DFT results

crystal; symmetry; theory; remark; result
LiPZn; F-43m, No. 216; DFT-HSE06; -; "high-frequency dielectric constant 8.32; index of refraction 2.89; refractive index anisotropy (Δn) 0.000; below-gap reflectance 0.235; optical polarizability 7.86 Å³ per formula unit"
MnO6SbV; Pbcn, No. 60; r²SCAN+U and HSE06; -; "high-frequency dielectric constant 4.99; vibrational part of the static dielectric constant 9.30; index of refraction 2.23; refractive index anisotropy (Δn) 0.166; below-gap reflectance 0.146; optical polarizability 13.5 Å³ per formula unit"
Cs2KYF6; Fm-3m; DFT-r2SCAN; has imaginary modes; "high-frequency dielectric constant 2.14; index of refraction 1.46; refractive index anisotropy (Δn) 0.000; below-gap reflectance 0.035; optical polarizability 13.8 Å³ per formula unit; highest polar LO phonon frequency 469 cm^-1"
Ca2CuMg2P3; P63/mmc, No. 194; DFT-HSE06; -; "high-frequency dielectric constant 7.97; index of refraction 2.82; refractive index anisotropy (Δn) 0.069; below-gap reflectance 0.227; optical polarizability 27.0 Å³ per formula unit"